Simulation summary

| Compound | System | Functional | Remark | Isotope shift of the harmonic wavenumber (¹⁰B in place of ¹¹B at the defect's B) [cm-1] | Isotope shift of the harmonic wavenumber (¹⁵N in place of ¹⁴N at an N 1.60 Å from the defect's B) [cm-1] |
|---|---|---|---|---|---|
| α-gallium nitride | Zn_Ga-B_Ga complex, charge -1, C1 symmetry, local vibrational mode: the 8th highest of 8, in a phonon gap | r²SCAN | its lab check passed, but had no case like this | 3.8 | -5.7 |